DFT results

When an isolated slab with 6 metal-atom layers built from bulk P21/c ZrO2 in the (010) orientation (27 Å² surface cell, 1 × (one O swapped for 2 Cl) on each of the top and bottom faces) is calculated with r2SCAN+rVV10 (remark: not checked against measurements), the mean bond length of Cl bound to 2 cations (at the surface) is 2.58 Å, the mean Bader charge of Cl bound to 2 cations (at the surface) is -0.64 e, the mean bond length of O bound to 2 cations (at the surface) is 1.93 Å, the mean Bader charge of O bound to 2 cations (at the surface) is -1.15 e, the mean bond length of O bound to 3 cations (at the surface) is 2.09 Å and the mean Bader charge of O bound to 3 cations (at the surface) is -1.31 e.